DFT results

* HfTa3C2As2 [P3m1]: DFT (PBE) density ρ 12.51 g/cm^3, average nearest-neighbour interatomic distance 2.398 Å, unit-cell parameter a 3.206 Å, c-axis lattice parameter 13.35 Å, mean bond length between the As site and its 6 nearest neighbours 2.676 Å
* Zr2La2O7 pyrochlore, uniaxially strained by +4.5% along [001], zero transverse strain: RPBE calculated minimum direct band gap 4.010 eV